Calculated properties

## orthorhombic BaSi2
r2SCAN results
ΔE(VB1–VB2): 0.07 eV

## Tb3CuSiS7 (P6_3, No. 173)
r2SCAN results
ΔE(VB1–VB2): 0.00 eV

## La3Mg2Sb3O14 (R-3m, No. 166)
r2SCAN results
ΔE(VB1–VB2): 0.00 eV

## Ag8Cr3O12I2 (P6_3/m, No. 176)
r2SCAN results
ΔE(VB1–VB2): 0.00 eV

## Sr3Er2UAs6 (C2/m, No. 12)
r²SCAN+rVV10 results
ΔE(VB1–VB2): 0.01 eV

## CaBi2PtO6 (R3, No. 146)
r2SCAN results
ΔE(VB1–VB2): 0.47 eV

## Ca2PbSi3O9 (P-1)
r2SCAN results
ΔE(VB1–VB2): 0.00 eV

## MgSiAsP (I212121)
r2SCAN results
ΔE(VB1–VB2): 0.18 eV